Calculated properties

Zn2(OH)4·5H2O (space group P1); r²SCAN+rVV10; V/N: 8 Å³/atom
MgIn2Se4 (space group R-3m); r²SCAN+rVV10; V/N: 27 Å³/atom
Li2Mg2Mn3As4 (space group I-42m); r²SCAN+rVV10; V/N: 20 Å³/atom
VRuPt (space group Imm2); DFT (r2SCAN); V/N: 14 Å³/atom
NaTaSb2O6 (space group P-31c); DFT (r2SCAN); V/N: 17 Å³/atom
Ti9Be8Si4Te3 (space group P-62m); DFT (r2SCAN); V/N: 14 Å³/atom
RbHgF4 (space group I41/a); DFT (r2SCAN); V/N: 17 Å³/atom
ullmannite-type BiIrTe; DFT (PBE); V/N: 24 Å³/atom